Relaxed structures from a DFT study of Al on Ge's site next to Si on Ge's site in GeO2 (P42/mnm)

They can include metastable forms, forms that only their symmetry keeps from distorting, and reference structures, such as a clean host or a free molecule. Many lattices were held, and may come from another functional. Learned potentials proposed many of the starting structures, and made any amorphous part.

A supercell with the defect (1 Al, 26 Ge, 56 O and 1 Si atoms, charge -1), relaxed in r2SCAN:
84
Lattice="-4.4116 0 8.6103 -8.8233 -4.4116 0 4.4116 -8.8233 -2.8701" pbc="T T T"
O -5.235 -12.4 -1.517
Ge -2.226 -11.047 -1.443
O -3.571 -9.682 -1.438
O 0.844 -9.686 -1.432
O -0.86 -7.973 -1.426
Ge -2.204 -6.62 -1.433
Ge 2.219 -6.636 -1.436
O 0.855 -5.278 -1.432
O -5.763 -10.183 0.001
O -1.365 -10.179 -0.005
Ge -4.425 -8.816 -0.002
Ge -0.005 -8.832 0.042
O -7.459 -7.491 0.006
O -3.065 -7.475 -0.002
O 1.368 -7.49 -0.004
O -5.744 -5.762 0.006
O -1.353 -5.755 -0.003
Ge -4.393 -4.41 0
Ge 0.004 -4.416 -0.002
O -3.033 -3.05 -0.009
O -1.312 -1.304 -0.001
O -5.258 -12.376 1.416
O -3.566 -9.682 1.432
O -5.267 -7.959 1.442
O -0.85 -7.965 1.447
Ge -2.172 -6.655 1.439
Ge -6.63 -6.599 1.425
O -3.54 -5.276 1.435
O 0.85 -5.271 1.439
O -7.995 -5.243 1.352
O -5.253 -3.554 1.431
O -0.851 -3.551 1.431
Ge -2.19 -2.182 1.421
Ge -6.627 -11.045 1.452
Ge -8.821 -4.409 2.828
O -7.469 -11.891 2.876
O -5.763 -10.167 2.877
O -1.355 -10.167 2.873
Ge -4.415 -8.829 2.874
Al 0.001 -8.823 2.905
O -7.482 -7.46 2.862
O -3.048 -7.49 2.883
O -1.345 -5.771 2.883
O -5.776 -5.746 2.862
Ge -4.388 -4.416 2.869
Ge -0.011 -4.41 2.875
O -7.47 -3.074 2.868
O -3.044 -3.063 2.858
O -1.343 -1.336 2.856
Ge -6.648 -11.056 4.301
O -7.98 -9.671 4.313
O -3.566 -9.681 4.317
O -5.273 -7.963 4.308
O -9.686 -7.945 4.304
Ge -2.162 -6.669 4.322
Ge -6.621 -6.611 4.301
O -7.976 -5.272 4.288
O -3.548 -5.281 4.304
O -5.255 -3.557 4.301
Ge -6.605 -2.196 4.319
Ge -2.237 -2.169 4.302
O -3.561 -0.862 4.316
O -0.825 -7.99 4.393
O -7.51 -11.929 5.742
O -5.789 -10.186 5.737
Ge -8.844 -8.806 5.745
Si 0.001 -8.822 5.706
O -7.474 -7.471 5.739
O -5.764 -5.757 5.738
O -10.187 -5.741 5.746
O -1.368 -5.741 5.748
Ge -8.823 -4.404 5.73
Ge -4.396 -4.416 5.737
O -7.472 -3.071 5.741
O -3.062 -3.051 5.75
Ge -4.425 -8.829 5.752
O -3.078 -7.473 5.751
O -9.687 -7.948 7.178
Ge -11.073 -6.564 7.187
O -7.965 -5.268 7.17
O -9.669 -3.553 7.181
O -5.255 -3.554 7.175
Ge -6.587 -2.178 7.166
O -3.585 -0.831 7.262

A supercell with the defect (1 Al, 26 Ge, 56 O and 1 Si atoms, charge -1), relaxed in HSE06:
84
Lattice="-4.4116 0 8.6103 -8.8233 -4.4116 0 4.4116 -8.8233 -2.8701" pbc="T T T"
O -5.232 -12.4 -1.514
Ge -2.226 -11.046 -1.443
O -3.574 -9.68 -1.438
O 0.841 -9.683 -1.433
O -0.857 -7.975 -1.427
Ge -2.204 -6.619 -1.434
Ge 2.218 -6.634 -1.436
O 0.851 -5.275 -1.432
O -5.767 -10.183 0
O -1.368 -10.182 -0.005
Ge -4.425 -8.816 -0.003
Ge -0.005 -8.832 0.04
O -7.456 -7.489 0.006
O -3.062 -7.472 -0.003
O 1.371 -7.485 -0.004
O -5.749 -5.764 0.006
O -1.357 -5.757 -0.004
Ge -4.394 -4.41 0
Ge 0.004 -4.416 -0.001
O -3.03 -3.047 -0.008
O -1.316 -1.307 0
O -5.255 -12.377 1.416
O -3.569 -9.68 1.431
O -5.263 -7.96 1.441
O -0.849 -7.965 1.44
Ge -2.171 -6.656 1.438
Ge -6.629 -6.6 1.426
O -3.544 -5.274 1.435
O 0.846 -5.27 1.438
O -7.998 -5.241 1.356
O -5.25 -3.555 1.431
O -0.847 -3.553 1.432
Ge -2.189 -2.182 1.421
Ge -6.626 -11.043 1.451
Ge -8.821 -4.408 2.828
O -7.462 -11.885 2.876
O -5.766 -10.167 2.876
O -1.361 -10.173 2.873
Ge -4.416 -8.829 2.873
Al 0.001 -8.823 2.905
O -7.478 -7.459 2.862
O -3.045 -7.488 2.883
O -1.348 -5.774 2.882
O -5.778 -5.749 2.862
Ge -4.387 -4.415 2.869
Ge -0.012 -4.41 2.875
O -7.468 -3.071 2.867
O -3.04 -3.061 2.858
O -1.346 -1.338 2.856
Ge -6.647 -11.055 4.301
O -7.984 -9.669 4.313
O -3.57 -9.679 4.317
O -5.269 -7.964 4.309
O -9.682 -7.947 4.304
Ge -2.161 -6.669 4.323
Ge -6.621 -6.61 4.301
O -7.979 -5.27 4.288
O -3.552 -5.277 4.305
O -5.252 -3.558 4.301
Ge -6.607 -2.196 4.319
Ge -2.238 -2.167 4.302
O -3.562 -0.862 4.309
O -0.825 -7.988 4.397
O -7.506 -11.925 5.743
O -5.793 -10.188 5.737
Ge -8.844 -8.806 5.745
Si 0.001 -8.822 5.709
O -7.471 -7.468 5.739
O -5.768 -5.758 5.738
O -10.191 -5.741 5.746
O -1.372 -5.742 5.749
Ge -8.823 -4.403 5.73
Ge -4.396 -4.414 5.736
O -7.47 -3.069 5.74
O -3.06 -3.047 5.75
Ge -4.424 -8.828 5.751
O -3.074 -7.47 5.751
O -9.683 -7.95 7.178
Ge -11.074 -6.563 7.188
O -7.969 -5.266 7.17
O -9.666 -3.554 7.181
O -5.252 -3.555 7.175
Ge -6.587 -2.178 7.167
O -3.586 -0.832 7.266

A supercell with the defect (1 Al, 26 Ge, 56 O and 1 Si atoms, charge -1), relaxed in PBEsol:
84
Lattice="-4.4116 0 8.6103 -8.8233 -4.4116 0 4.4116 -8.8233 -2.8701" pbc="T T T"
O -5.231 -12.395 -1.518
Ge -2.227 -11.047 -1.443
O -3.577 -9.686 -1.438
O 0.839 -9.69 -1.431
O -0.856 -7.969 -1.425
Ge -2.204 -6.619 -1.434
Ge 2.219 -6.636 -1.436
O 0.85 -5.283 -1.432
O -5.767 -10.18 0.002
O -1.37 -10.175 -0.006
Ge -4.426 -8.816 -0.002
Ge -0.005 -8.831 0.042
O -7.452 -7.497 0.006
O -3.061 -7.478 -0.002
O 1.372 -7.494 -0.003
O -5.746 -5.759 0.006
O -1.358 -5.751 -0.003
Ge -4.392 -4.409 0
Ge 0.005 -4.416 -0.002
O -3.028 -3.052 -0.01
O -1.315 -1.298 -0.001
O -5.253 -12.372 1.416
O -3.57 -9.686 1.432
O -5.263 -7.954 1.442
O -0.844 -7.961 1.449
Ge -2.171 -6.656 1.438
Ge -6.63 -6.599 1.426
O -3.543 -5.28 1.434
O 0.845 -5.276 1.439
O -7.999 -5.246 1.351
O -5.248 -3.549 1.431
O -0.846 -3.547 1.431
Ge -2.189 -2.182 1.42
Ge -6.627 -11.045 1.452
Ge -8.82 -4.408 2.828
O -7.466 -11.896 2.876
O -5.768 -10.163 2.878
O -1.357 -10.161 2.873
Ge -4.416 -8.829 2.874
Al 0.001 -8.823 2.905
O -7.478 -7.464 2.862
O -3.045 -7.493 2.882
O -1.35 -5.767 2.883
O -5.78 -5.742 2.862
Ge -4.387 -4.415 2.869
Ge -0.012 -4.41 2.876
O -7.465 -3.077 2.869
O -3.038 -3.066 2.857
O -1.347 -1.332 2.856
Ge -6.649 -11.056 4.301
O -7.985 -9.675 4.313
O -3.57 -9.685 4.317
O -5.269 -7.96 4.309
O -9.681 -7.94 4.304
Ge -2.161 -6.67 4.322
Ge -6.621 -6.611 4.301
O -7.98 -5.275 4.288
O -3.552 -5.285 4.304
O -5.249 -3.552 4.301
Ge -6.605 -2.195 4.32
Ge -2.238 -2.167 4.302
O -3.566 -0.864 4.318
O -0.821 -7.986 4.391
O -7.507 -11.934 5.742
O -5.795 -10.182 5.736
Ge -8.845 -8.805 5.745
Si 0.001 -8.822 5.708
O -7.469 -7.474 5.739
O -5.769 -5.752 5.738
O -10.19 -5.737 5.746
O -1.376 -5.734 5.748
Ge -8.822 -4.403 5.73
Ge -4.394 -4.415 5.736
O -7.466 -3.073 5.741
O -3.057 -3.055 5.749
Ge -4.425 -8.829 5.752
O -3.076 -7.475 5.751
O -9.683 -7.943 7.178
Ge -11.074 -6.563 7.187
O -7.968 -5.271 7.17
O -9.664 -3.548 7.181
O -5.249 -3.549 7.175
Ge -6.585 -2.176 7.167
O -3.589 -0.835 7.26

A supercell with the defect (1 Al, 26 Ge, 56 O and 1 Si atoms, charge -1), relaxed in RPBE:
84
Lattice="-4.4116 0 8.6103 -8.8233 -4.4116 0 4.4116 -8.8233 -2.8701" pbc="T T T"
O -5.23 -12.393 -1.523
Ge -2.228 -11.048 -1.444
O -3.576 -9.691 -1.438
O 0.84 -9.694 -1.43
O -0.857 -7.967 -1.423
Ge -2.203 -6.62 -1.433
Ge 2.22 -6.638 -1.437
O 0.851 -5.288 -1.431
O -5.766 -10.178 0.002
O -1.368 -10.171 -0.006
Ge -4.428 -8.816 -0.002
Ge -0.005 -8.832 0.045
O -7.452 -7.501 0.005
O -3.062 -7.482 -0.002
O 1.372 -7.5 -0.004
O -5.743 -5.756 0.005
O -1.356 -5.748 -0.002
Ge -4.39 -4.408 0
Ge 0.006 -4.416 -0.002
O -3.027 -3.055 -0.01
O -1.31 -1.291 -0.001
O -7.999 -5.248 1.346
O -5.253 -12.367 1.415
O -3.57 -9.691 1.432
O -5.265 -7.952 1.443
Ge -2.171 -6.656 1.439
Ge -6.63 -6.597 1.425
O -3.541 -5.283 1.434
O 0.847 -5.28 1.439
O -5.248 -3.544 1.43
O -0.846 -3.543 1.431
Ge -2.188 -2.18 1.42
Ge -6.629 -11.047 1.453
Ge -2.19 -11.016 1.451
O -0.843 -7.959 1.455
Ge -8.819 -4.407 2.825
O -7.471 -11.905 2.875
O -5.77 -10.162 2.878
O -1.351 -10.153 2.873
Ge -4.417 -8.83 2.874
Al 0.001 -8.823 2.907
O -7.48 -7.466 2.861
O -3.048 -7.497 2.883
O -1.349 -5.764 2.883
O -5.779 -5.737 2.861
Ge -4.386 -4.415 2.869
Ge -0.012 -4.41 2.876
O -7.465 -3.081 2.869
O -3.038 -3.07 2.858
O -1.346 -1.327 2.857
Ge -6.652 -11.06 4.3
O -7.983 -9.679 4.314
O -3.57 -9.69 4.318
O -5.272 -7.957 4.309
O -9.682 -7.935 4.304
Ge -2.161 -6.671 4.322
Ge -6.621 -6.61 4.301
O -7.979 -5.278 4.287
O -3.55 -5.29 4.303
O -5.25 -3.548 4.301
Ge -2.237 -2.167 4.303
O -3.567 -0.867 4.325
O -0.819 -7.985 4.389
O -7.511 -11.941 5.741
O -5.795 -10.18 5.736
Ge -8.845 -8.805 5.745
Si 0.001 -8.822 5.705
O -7.47 -7.478 5.739
O -10.188 -5.733 5.746
O -5.767 -5.749 5.738
O -1.375 -5.73 5.747
Ge -8.821 -4.402 5.729
Ge -4.393 -4.416 5.736
O -7.464 -3.075 5.742
O -3.057 -3.059 5.75
Ge -4.427 -8.831 5.753
O -3.079 -7.479 5.75
O -9.685 -7.939 7.179
Ge -11.074 -6.561 7.187
O -7.965 -5.274 7.169
O -9.664 -3.543 7.181
O -5.249 -3.545 7.175
Ge -6.581 -2.173 7.166
O -3.59 -0.836 7.259
